DFT results

baddeleyite-type hafnium(IV) oxide, pair made of scandium incorporated on the hafnium sublattice and niobium incorporated on the hafnium sublattice, charge -1, spin 1/2, about C1 symmetry, nucleus: Sc with 7 O at 2.06 to 2.31 Å, part of the defect, 3.85 Å from the atom with the most spin by HSE06 (remark: transition-metal guests' couplings missed their lab check) → ⁴⁵Sc HFC principal component A_ii (smallest by absolute value) 2.84 MHz, eigenvalue of the hyperfine matrix A(⁴⁵Sc) with the middle absolute value 3.10 MHz, ⁴⁵Sc A-tensor principal component of largest magnitude 5.19 MHz, ⁴⁵Sc contact hyperfine coupling due to core spin polarization -0.68 MHz